TlBiSTe (R3m, rhombohedral) was studied in RPA@r2SCAN, where its formation enthalpy equals -0.43 eV/atom.
Hg5S4Te (I-4, tetragonal) was studied in PET-OMat-S+D3(BJ) (machine-learned potential), where its formation enthalpy equals -0.16 eV/atom.
Within DFT-HSE06, GeSi11C2 (R3m) is found to have a formation enthalpy of 0.28 eV/atom.
NaRhF6 (R-3, rhombohedral) was studied in r2SCAN+D3(BJ)-ATM, where its formation enthalpy equals -2.00 eV/atom.
Sr2CdSe2F2 (P-4m2, tetragonal) was studied in DFT-r2SCAN, where its formation enthalpy equals -2.71 eV/atom.
Within DFT-PBEsol, Mg3Cd3Se2Te4 (P3m1, trigonal) is found to have a formation enthalpy of -0.70 eV/atom.
Within r2SCAN+D4, Ga5P3AsSb (R3m, rhombohedral) is found to have a formation enthalpy of -0.39 eV/atom.
Within rev-vdW-DF2, ZnAt2 (I-42d, tetragonal) is found to have a formation enthalpy of -0.61 eV/atom.
Within rMS-RPBEl, MgRuAs (P4/nmm, tetragonal) is found to have a formation enthalpy of -0.44 eV/atom.
Within DFT-HSE06, Zn4STe3 (Amm2, orthorhombic) is found to have a formation enthalpy of -0.65 eV/atom.
RbKO2 (C2/c, monoclinic) was studied in DFT-r2SCAN, where its formation enthalpy equals -1.14 eV/atom.
ZnIn2S2TeSe (P1, triclinic) was studied in SCAN+rVV10, where its formation enthalpy equals -0.66 eV/atom.
Within DFT-r2SCAN, Hg3Te2F2 (I2_13, cubic) is found to have a formation enthalpy of -0.81 eV/atom.
BaSr2MgTe4 (Cmmm, orthorhombic) was studied in DFT-PBEsol, where its formation enthalpy equals -1.48 eV/atom.
Within OFR2, Ti4GaC2P (P-6m2, hexagonal) is found to have a formation enthalpy of -0.99 eV/atom.
CsRbCdZnF6 (F-43m, cubic) was studied in DFT-HSE06, where its formation enthalpy equals -2.61 eV/atom.
Al5P3Se3 (Pmm2, orthorhombic) was studied in DFT-r2SCAN, where its formation enthalpy equals -0.86 eV/atom.
Within DFT-r2SCAN, Cs2SiP2 (Ibam) is found to have a formation enthalpy of -0.63 eV/atom.
CeOsSi3 (I4mm, tetragonal) was studied in optB86b-vdW, where its formation enthalpy equals -0.63 eV/atom.
SrAlGaS4 (I222, orthorhombic) was studied in PET-OMat-S (machine-learned potential), where its formation enthalpy equals -1.30 eV/atom.
Within DFT-r2SCAN, NaBeAs (P4/nmm) is found to have a formation enthalpy of -0.52 eV/atom.
IrPt5Ni3 (P31m) was studied in DFT-PBEsol, where its formation enthalpy equals 0.00 eV/atom.
Within DFT-PBEsol, TiZrSnC (P63mc) is found to have a formation enthalpy of -0.83 eV/atom.
Within optPBE-vdW, LaAlSi2 (P-3m1, trigonal) is found to have a formation enthalpy of -0.52 eV/atom.
CaGa6 (P4/mmm) was studied in optPBE-vdW, where its formation enthalpy equals -0.25 eV/atom.
Within DFT-r2SCAN, ReB3 (R-3m, rhombohedral) is found to have a formation enthalpy of -0.12 eV/atom.
Within DFT-r2SCAN, CsKS (R-3m, rhombohedral) is found to have a formation enthalpy of -1.24 eV/atom.
Ag2In2SSe3 (C2, monoclinic) was studied in optPBE-vdW, where its formation enthalpy equals -0.43 eV/atom.
CaSb2O6 (C2/m, monoclinic) was studied in DFT-HSE06, where its formation enthalpy equals -1.79 eV/atom.
Within DFT-r2SCAN, AgPbInS3 (Cm, monoclinic) is found to have a formation enthalpy of -0.54 eV/atom.
Within DFT-r2SCAN, CsNaPbF6 (P312, trigonal) is found to have a formation enthalpy of -2.60 eV/atom.
Cu2STe (P-4m2) was studied in DFT-r2SCAN, where its formation enthalpy equals -0.20 eV/atom.